DFT results

crystal & space group & system & method & remark & E$_{form}$ [eV] \\
\hline
Ga$_{2}$Ru$_{2}$Sc & P4/mbm & point defect Sc$_\text{Ga}^{0}$, 30-atom supercell, elemental reference states & DFT (PBEsol) & doubtful: the cell's symmetry or starting geometry may have kept it from a lower structure & 0.63 \\
Ag$_{3}$Br$_{6}$Rb & P1 & point defect v$_\text{Ag}^{0}$ (site 1 of 3), 30-atom supercell, elemental reference states & SOGGA11 & doubtful: it includes the strain energy of another functional's geometry & 0.89 \\
Y3PdIn5 & P31m & neutral Pd interstitial, 27-atom cell, from the pure elements & hybrid DFT (HSE06) & doubtful: it includes the strain energy of another functional's geometry & 0.20 \\
SnGeSeTe & R3m & neutral Te-on-Se antisite, 28-atom cell, from the pure elements & MACE-MPA-0 (machine-learned potential) & - & 0.33 \\
Ag$_{3}$AuY$_{4}$ & P4/mmm & point defect v$_\text{Ag}^{0}$ (site 1 of 2), 32-atom supercell, elemental reference states & mBEEF & doubtful: it includes the strain energy of another functional's geometry & 1.58 \\
AgCu$_{4}$In & F$\bar{4}$3m & point defect Cu$_\text{Ag}^{0}$, 24-atom supercell, elemental reference states & hybrid DFT (HSE06) & doubtful: it includes the strain energy of another functional's geometry & 0.17 \\
In$_{7}$P$_{6}$Sb & P1 & point defect Sb$_\text{i}^{0}$, 28-atom supercell, elemental reference states & hybrid DFT (HSE06) & doubtful: it includes the strain energy of another functional's geometry & 3.63 \\
Pt$_{3}$Ti$_{5}$ & P6$_{3}$/mcm & point defect Pt$_\text{Ti}^{0}$ (15-fold site), 32-atom cell, Ti-rich growth conditions & r2SCAN+SOC & doubtful: it includes the strain energy of another functional's geometry & 2.45 \\
SnGe2SiO8 & P2/m & neutral Si vacancy, 48-atom cell, from the pure elements & DFT (r2SCAN) & - & 14.42 \\
AuNbZr$_{2}$ & P4/mmm & point defect Au$_\text{Nb}^{0}$, 32-atom supercell, elemental reference states & MACE-MPA-0 (machine-learned potential) & - & -0.60 \\
Cd$_{4}$Te$_{7}$Zn$_{3}$ & Imm2 & point defect Cu$_\text{i}^{0}$, 28-atom supercell, elemental reference states & hybrid DFT (HSE06) & doubtful: it includes the strain energy of another functional's geometry & 1.87 \\
ordered In$_{0.875}$Ga$_{0.125}$P$_{0.875}$As$_{0.125}$ & Pm & point defect v$_\text{In}^{0}$ (site 5 of 7), 32-atom supercell, elemental reference states & DFT (PBEsol) & doubtful & 3.80 \\
CdHgZnS3 & P3m1 & neutral Cu interstitial, 24-atom cell, from the pure elements & DFT (r2SCAN) & - & 1.59 \\
Al$_{4}$MoNi$_{2}$Ti & Pmm2 & point defect Ni$_\text{Al}^{0}$ (next to 6 Al, 4 Mo and 2 Ni), 32-atom supercell, elemental reference states & hybrid DFT (HSE06) & doubtful: it includes the strain energy of another functional's geometry & 0.19 \\
Ba2Cu4GeSb3 & P-4m2 & neutral Sb-on-Cu antisite (site 1 of 3), 30-atom cell, from the pure elements & hybrid DFT (HSE06) & doubtful: it includes the strain energy of another functional's geometry & 1.62 \\
Al$_{8}$Cu$_{4}$Zr & Immm & point defect v$_\text{Al}^{0}$ (12-fold site), 26-atom supercell, elemental reference states & DFT (r2SCAN) & - & 0.28 \\